Calculated properties

hexagonal Mn3Ge, Be_{Ge} center, 1 in every 6 substituted
functional: HSE
remark: doubtful: it includes the strain energy of another functional's geometry
ΔE_sub: 1.09 eV

MnCO3 (P2/c), B_{C} center, 1 in every 6 substituted
functional: r²SCAN
remark: not the ground state
ΔE_sub: -2.27 eV